{"compound": "Li2HgTe2", "space_group": "I4/mmm", "method": "DFT (r2SCAN)", "CBM effective mass [m₀]": 0.23}
{"compound": "CsRb2InBr4", "space_group": "P2/m", "method": "DFT (PBEsol)", "CBM effective mass [m₀]": 0.58}
{"compound": "BeSSe2Zn2", "space_group": "Imm2", "method": "DFT (r2SCAN)", "CBM effective mass [m₀]": 0.20}
{"compound": "KNaO6Zr2", "space_group": "Cm", "method": "DFT (LDA)", "CBM effective mass [m₀]": 1.06}
{"compound": "AlAs2In5P4", "space_group": "P3m1", "method": "DFT (LDA)", "remark": "doubtful: the gap is so narrow that the bands may be inverted", "CBM effective mass [m₀]": 0.03}
{"compound": "Ga2AlAsSeS2", "space_group": "Cm", "method": "DFT (r2SCAN)", "CBM effective mass [m₀]": 0.18}
{"compound": "NbO8Sc2Ta", "space_group": "P-1", "method": "DFT (r2SCAN)", "CBM effective mass [m₀]": 0.73}
{"compound": "BCaKN2", "space_group": "I-4m2", "method": "DFT (PBEsol)", "CBM effective mass [m₀]": 0.52}
{"compound": "Ta3NbN4O4", "space_group": "Cm", "method": "DFT (r2SCAN)", "remark": "doubtful", "CBM effective mass [m₀]": 1.43}
{"compound": "half-Heusler BiHfRh", "method": "HLE16", "remark": "doubtful: the gap is so narrow that the bands may be inverted", "CBM effective mass [m₀]": 0.10}
{"compound": "LaSe2Tl", "space_group": "R-3m", "method": "PBEsol+U", "CBM effective mass [m₀]": 1.02}
{"compound": "LuO3Y", "space_group": "P21/m", "method": "DFT (LDA)", "CBM effective mass [m₀]": 0.55}